Simulation summary

We ran r2SCAN on BeAl2SiN4 (Pmn2_1, No. 31) and found that its bulk modulus is 218 GPa. When MgFeVMo3O14 (P21) is calculated with r2SCAN+U, the density is 3.62 g/cm³ and the energy above competing phases is 16 meV/atom. When AgCd2GaTe4 (I-42m, No. 121) is calculated with r2SCAN+rVV10, the lattice thermal conductivity along a at 300 K by the Boltzmann equation in r2SCAN is 2.01 W/(m K), the lattice thermal conductivity along b at 300 K by the Boltzmann equation in r2SCAN is 2.01 W/(m K), the lattice thermal conductivity along c at 300 K by the Boltzmann equation in r2SCAN is 2.12 W/(m K), the free path beyond which half of the heat is carried at 300 K by the Boltzmann equation in r2SCAN is 87.0 nm, the mean lattice thermal conductivity with one isotope of each element at 300 K by the Boltzmann equation in r2SCAN is 2.06 W/(m K) and the share of the heat-carrying phonons' scattering that is by four-phonon collisions at 300 K by the Boltzmann equation in r2SCAN is 26.9 %. We ran r2SCAN+rVV10 on Mg3Te2Se (Cmc2_1, No. 36) and found that its density is 3.67 g/cm³, its energy above competing phases is 13 meV/atom and its cohesive energy is 3.36 eV/atom.